DFT results

## monoclinic Br2Cl4OsTl2 (C2/m)
r2SCAN+rVV10 results
volume: 27 Å³/atom